Calculated properties

Calculations on Ba4CuNiF12 in #12 with r2SCAN yield a calculated E_g of 0.0 eV.
Calculations on Zn7PbSe7Te in #156 with GLLB-SC yield a calculated E_g of 1.0 eV.
Calculations on Sn3Ge2C7 in #156 with mTASK yield a calculated E_g of 0.0 eV.
With HSE06+SOC, we obtain for Co2Ga2Se5 in #164 a calculated E_g of 0.0 eV.
With PBEsol0, we obtain for SnZn5Se2Te4 in #156 a calculated E_g of 1.1 eV.
With HSE06, we obtain for ScTaAu8 in #83 a calculated E_g of 0.0 eV.
Calculations on Au4CuAg4 in #121 (with the lattice vectors of Au4CuIn4) with HSE06 yield a calculated E_g of 0.0 eV.
With PBEsol, we obtain for MnBeSe2 in #115 (all spins aligned parallel) (remark: doubtful: the gap is so narrow that the bands may be crossed or inverted) a calculated E_g of 0.1 eV.
With PBEsol, we obtain for TiNbCu4Al2 in #123 (ε_biax = -1% in the (001) plane) a calculated E_g of 0.0 eV.
With AM05, we obtain for Sc2S3 in Fddd a calculated E_g of 1.0 eV. Measurements on Sc2S3 (Fddd) find a band gap of 2.8 eV.
With HSEsol, we obtain for CsKAl2Pb2 in #99 (with the lattice vectors of CsKIn2Pb2) a calculated E_g of 0.0 eV.
Calculations on CrCdO6I in #149 with r2SCAN (remark: doubtful) yield a calculated E_g of 0.9 eV.
With PBEsol, we obtain for Fe4Ni3Mn in #47 (remark: doubtful) a calculated E_g of 0.0 eV.
Calculations on PtPd2Al in #123 with HSE06 yield a calculated E_g of 0.0 eV.
With LDA, we obtain for Ga2Al3B3As8 in #187 a calculated E_g of 0.0 eV.
Calculations on InScCl6 in #5 with RS-DDH yield a calculated E_g of 6.1 eV.